Simulation summary

| formula | space group | theory | remark | formation energy [eV/atom] | experiment |
|---|---|---|---|---|---|
| TiZr2HfN4 | C2/m, no. 12 | SOGGA | doubtful: it includes the strain energy of another functional's geometry | -1.94 | - |
| Zr2Ti3Ge4 | P21/c | PBEsol | - | -0.92 | - |
| Sn2Pb2SeTe3 | C2/m, no. 12 | r2SCAN | - | -0.41 | - |
| ZnCu2SiO4 | C2/m, no. 12 | SevenNet-0+D3(BJ) (machine-learned potential) | - | -1.49 | - |
| Sn3SrBaO8 | Cm, no. 8 | AM05 | doubtful: it includes the strain energy of another functional's geometry | -2.07 | - |
| TmPd2Si2 | I4/mmm | BEEF-vdW | doubtful: it includes the strain energy of another functional's geometry | -0.77 | - |
| Sn2Ga3CoLa3 | P-62m, no. 189 | PET-OMat-S (machine-learned potential) | - | -0.60 | - |
| Hg3AgSbO6 | R-3c, no. 167 | WC | doubtful: it includes the strain energy of another functional's geometry | -0.68 | - |
| lead(IV) oxide | Pnma, no. 62 | AM05 | doubtful: it includes the strain energy of another functional's geometry | -0.71 | PbO2 (β, P42/mnm): formation enthalpy -66.12 kcal/mol, or -0.9557 eV/atom (298 K) |
| Ti2Ge | P63/mmc | r2SCAN+D3(BJ)+SOC | - | -0.66 | - |
| Cd2Pd5Ag | I4/mmm, no. 139 | OFR2 | doubtful: it includes the strain energy of another functional's geometry | -0.24 | - |
| strontium gallate | Fd-3m, no. 227 | HSE06 | - | -2.09 | - |
| La3Cs3TeS5 | Cm, no. 8 | PET-OMAD-S (machine-learned potential) | - | -1.72 | - |
| Ru3NbTaCa | I4/mmm, no. 139 | mBEEF | - | -0.28 | - |
| Au4TiMg | Cmmm, no. 65 | MS-PBEl | doubtful: it includes the strain energy of another functional's geometry | -0.59 | - |
| orthorhombic perovskite cadmium hafnate | - | TPSS | doubtful: it includes the strain energy of another functional's geometry | -2.58 | - |
| AgYSrSe3 | P2_1/m, no. 11 | HSE06 | doubtful: it includes the strain energy of another functional's geometry | -1.72 | - |
| PdMn2Hf3 | P4/mmm, no. 123 | SevenNet-l3i5 (machine-learned potential) | - | -0.39 | - |
| ZnCdMgTe3 | Imm2, no. 44 | HSE06 | - | -0.74 | - |
| ordered InAs0.25Sb0.75 | C2/m, no. 12 | PET-OMat-S (machine-learned potential) | - | 0.02 | - |
| AlCoRh2 | Fm-3m, no. 225 | HSE06 | doubtful: it includes the strain energy of another functional's geometry | -0.86 | - |
| CuScSe2 | P2/m, no. 10 | PBEsol | - | -1.12 | - |
| LiK5SbAs | R3m, no. 160 | WC | - | -0.48 | - |
| SrMg3SnN4 | Cm | PET-OMAD-S (machine-learned potential) | - | -0.68 | - |
| NaH3Si2O6 | Fdd2, no. 43 | r2SCAN+D3(BJ) | doubtful: it includes the strain energy of another functional's geometry | -2.20 | - |
| Y2SiSe | R-3m, no. 166 | PET-OMat-S (machine-learned potential) | - | -1.33 | - |
| Yb2Sb4O8BrCl | I4/mmm, no. 139 | PBEsol | - | -1.89 | - |
| Ca5S4Se | C2/m | PBEsol+D3 | doubtful: it includes the strain energy of another functional's geometry | -2.37 | - |
| BaPt4Si4 | I4/m | MS0 | doubtful: it includes the strain energy of another functional's geometry | -0.76 | - |
| Y4BSe2S | Cmmm, no. 65 | PBEsol | - | -1.56 | - |
| CaSrSeS3 | Aem2, no. 39 | mBEEF | - | -1.50 | - |
| La2IrNi4Sb3 | P-4m2 | r2SCAN+rVV10 | - | -0.61 | - |